Simulation summary

According to WC, the point defect Cr(W) in Ta₂WMn (space group Fm3̄m, no. 225) (25% Cr substitution) has a DOS within ~0.4 eV of E_F of 0.686 states/eV per atom. According to TASK, FrRuF₆ (space group R3̄m, no. 166) has a highest spin magnetic moment among all atomic sites of 2.262 μB. At the r2SCAN+rVV10 level, a (110)-oriented surface of RhGaSb (space group F4̄3m, no. 216) (10.8 Å thick) shows a DOS within ~0.2 eV of E_F of 0.464 states/eV per atom. At the r²SCAN level, ScRh₄Ga₃ (space group R3̄m, no. 166) shows a unit-cell parameter a of 4.321 Å and a c lattice constant of 21.00 Å. At the HSE level, Ti₃Fe₅RuSi₃ (space group Imm2, no. 44) shows a unit-cell parameter a of 4.020 Å, a unit-cell edge length b of 12.06 Å, a c lattice constant of 5.691 Å, a density of 7.322 g/cm3, an avg. NN distance r_NN of 2.427 Å and a mean Si–neighbor distance (14 nearest neighbors) of 2.626 Å. According to HISS+SOC, a (001)-oriented surface of ScAgTe₂ (space group P4̄2₁m, no. 113) (13.7 Å thick) (remark: doubtful: it includes the strain energy of another functional's geometry) has a γ_surf of 0.34 J/m2. According to GGA-PBEsol, the point defect Ag(Fe) in naquite (iron monosilicide) (sublattice concentration 1/32) (remark: doubtful: the moment doesn't fit the electron count, so bands are partly filled on this k-mesh) has a net magnetic moment of the simulation cell (spin only) of 2.608 μB and a highest spin magnetic moment among all atomic sites of 0.263 μB. According to GGA-PBEsol, a (112̄0)-oriented surface of Sc₂In₂S (space group R3̄m, no. 166) (7.0 Å thick) has a work function φ of 3.37 eV. At the HSE level, a slab model of the (010) surface of BeZnS₂ (approx. thickness: 7 Å, orientation: {110} (parent cubic basis)) shows an IP of 6.99 eV. At the HSE06+D3 level, an ultrathin sheet of HfSeH₂ (space group R3̄m, no. 166) (3-layer) shows a m_e* of 0.57 m_e. At the BEEF-vdW level, CoAl₃ (space group P6₃/mmc, no. 194) shows a lowest ω_opt(Γ) (< 0 if imaginary) of 116.7 1/cm. At the r2SCAN+SOC level, the point defect Zn(Mg) in Sr₂MgIr₄Ge₃ (space group P4̄m2, no. 115) (sublattice concentration 1/4) (remark: doubtful: it includes the strain energy of another functional's geometry) shows a substitution energy of 0.08 eV. At the HSE level, a (110)-oriented surface of CaNbO₄ (space group P1̄, no. 2) (11.2 Å thick) shows a calculated E_gap of 4.59 eV. According to GGA-PBEsol, ScHfMn₄ (space group F4̄3m, no. 216) (remark: doubtful: the average over energy may be far from the value at the Fermi level itself, and can even change the other way) has a spin polarisation near the Fermi level of 23.14 %. At the r²SCAN level, the point defect V(Se)⁰ (next to 1 Mn and 2 Sn) in a sheet of MnSnSe₄ (36 atoms per supercell) (remark: doubtful) shows a net magnetic moment of the simulation cell (spin only) of 18.44 μB. According to r²SCAN, Ta₂V₂Cr₇WMo₄ (space group I4̄2m, no. 121) has a density of 10.49 g/cm3, an avg. NN distance r_NN of 2.596 Å, a unit-cell parameter a of 6.041 Å, a c lattice constant of 12.11 Å, a mean W–neighbor distance (8 nearest neighbors) of 2.625 Å and a mean Cr–neighbor distance (8 nearest neighbors) of 2.617 Å. According to rev-vdW-DF2, the point defect Ir(Nb) in a sheet of PdNb₂Te₆ (sublattice concentration 1/6) (remark: doubtful: it includes the strain energy of another functional's geometry) has a substitution energy of 2.00 eV. According to HSE12s, CrSi2 (space group Fddd) has a calculated lowest direct bandgap of 1.039 eV and a hole conductivity effective mass (directional harmonic mean) of 1.228 m_e. In experiments on CrSi2 (C40, P6222), the hole mass is 5 m_e (density-of-states, approximate). In experiments on CrSi2 (P6222), the smallest direct gap is 0.67 eV (optical absorption). According to HSE, LaInPo₂ (space group Amm2, no. 38) has a calculated width of the largest electronic gap close to E_F of 0.356 eV and a calculated HOMO-LUMO gap of 0.356 eV. At the HSE level, a (100)-oriented surface of tetragonal zircon bismuth vanadate (space group I4₁/amd, no. 141) (3.7 Å thick) shows an electron affinity χ of 3.52 eV. At the GGA-PBEsol level, LaIrGe (space group P213) shows a formation enthalpy of -0.80 eV atom⁻¹. At the GGA-PBEsol level, Zr₂PdGa (space group P4/mmm, no. 123) shows a second-order elastic constant C33 of 201.1 GPa, a second-order elastic constant C44 of 78.89 GPa and a Poisson's ratio ν_H in the Hill approximation of 0.331. According to GGA-PBEsol, LiNi₂Cu₉ (space group P3̄m1, no. 164) has a polycrystalline longitudinal elastic wave velocity v_l of 5.176 km/s, a transverse wave speed c_T in a polycrystalline solid of 2.541 km/s and a θ_D from elastic constants of 380.5 K. According to rev-vdW-DF2, LaAuZnAs₂ (space group P3m1, no. 156) (remark: doubtful: it includes the strain energy of another functional's geometry) has a formation enthalpy of -0.68 eV atom⁻¹. At the HSE06+D3 level, an ultrathin sheet of Na₂HfI₆ (space group R3̄, no. 148) (3-layer) shows an avg. NN distance r_NN of 2.919 Å, a distance between the outermost atomic planes of 17.01 Å and a mean interlayer spacing ⟨d⟩ of 6.815 Å. At the optPBE-vdW level, the (101) surface of MgLa2Cu2 (space group P4/mbm) (5.2 Å film) shows a DOS within ~0.2 eV of E_F of 1.209 states/eV per atom. According to r2SCAN+SOC, the point defect Pb(Ta) in Ta₂N (ditantalum nitride) (space group P3̄1m, no. 162) (sublattice concentration 1/18) has a DOS within ~0.4 eV of E_F of 0.356 states/eV per atom. At the DD-RSH-CAM level, a Zn atom occupying a B lattice site in SrB$_2$PtO$_6$ (space group No. 148) (1 out of 8) shows a calculated width of the largest electronic gap close to E_F of 3.732 eV, a calculated HOMO-LUMO gap of 0.000 eV, a net magnetic moment of the simulation cell (spin only) of 1 μB and a highest spin magnetic moment among all atomic sites of 0.266 μB. At the r²SCAN level, Si substituting for Sb in La2Ni4SbAs3 (space group P-4m2) (1 in 4) shows a DOS within ~0.4 eV of E_F of 0.528 states/eV per atom. According to r²SCAN, the point defect O(P) (site 3 of 3) in In₄P₂AsSb (space group Pmm2, no. 25) (sublattice concentration 1/8) (remark: doubtful) has a substitution energy of -0.88 eV. At the HSE12 level, a (110)-oriented surface of Nb₄Mo (space group I4/m, no. 87) (10.3 Å thick) shows a calculated E_gap of 0.00 eV. According to GW (G0W0@PBEsol), a sheet of InBr3 (space group C2/m) (1 layer) has a calculated lowest direct bandgap of 5.551 eV.